Compound & Theory & Remark & Result \\
\hline
HfGa3/3C-SiC (110) interface & r²SCAN & - & interfacial energy 2.17 J/m^2 \\
Fm-3m BaF2 (111)/Im-3m Nb (110) stack & r2SCAN+rVV10 & an idealized interface; this method failed its lab check & clamped-ion interfacial 1/C -3.4 m²/F; added EOT (electronic response only) -1.2 angstrom \\
P-6m2 MoC (11-20)/Pna21 MgSiN2 (100) interface & r2SCAN+rVV10 with HSE06 band edges & this method failed a lab check: a barrier's change between two metals on one substrate & electron barrier height 2.59 eV; hole barrier height 3.00 eV \\
F-43m CuBr(100) on P-4m2 AlInP2(001) [zincblende (100)], fit 4 & HSE & this method missed its lab check & valence band lineup (film measured from the substrate) 0.29 eV; conduction band lineup (film measured from the substrate) 0.28 eV \\